Simulation summary

| Formula | Space group | System | Theory | Mean electron mass [m_e] |
|---|---|---|---|---|
| Cd₃Zn₂Te₄Se | Cm, monoclinic | - | SG4 | 0.06 |
| MgCd₅ZnTe₇ | R3m, rhombohedral | under uniaxial strain of -2% in the [112̄0] direction | r2SCAN | 0.11 |